Computed values

According to CCSD(T)//ωB97X-D3(BJ), the dissociation of gaseous AlCl(AsH3) into AlCl and AsH3 (remark: not checked against measurements) has a bond strength (BDE, 0 K) of 0.04 eV.
According to PBEsol, antipolar orthorhombic (Pbca) HfO2 with Sr on 3.12% of the cation sites and compensating vacancies on 1.56% of the O sites (clamped to the polar phase's (111) plane at +2% biaxial strain, in its own lowest orientation, one quasi-random Hf31SrO63 cell) (remark: not checked against measurements) has a computed energy band gap (counting any defect levels) of 4.1 eV.